Simulation summary

Formula  Case  Functional  Remark  ⁶⁷Zn C_Q [MHz]
reduced-density amorphous InGaZnO4 (ρ = 5.24 g cm⁻³)  Zn atom (bonded to 4 O; 3.75 Å from the defect) at an O vacancy (charge 0; the missing O was bonded to 1 Ga and 2 Zn; nearest metals Ga at 1.6 Å, Zn at 1.7 Å, Zn at 2.1 Å, Zn at 2.9 Å and Ga at 3.0 Å)  LAK on r2SCAN geometries  such values missed their lab check; a learned potential made the glass; includes a lasting rearrangement of the glass; the sign means little, as η is near 1  -14.0